Computed values

- rhombohedral As4GeS3Y8 (space group R-3m), neutral interstitial B atom (B_i), 32-atom cell, from the pure elements: r2SCAN+SOC (remark: doubtful: it includes the strain energy of another functional's geometry) energy of formation 2.7 eV
- Pb8S3Se3Te2 (space group Pm), neutral Se vacancy (site 1 of 3), 32-atom cell, from the pure elements: r2SCAN+rVV10 energy of formation 2.6 eV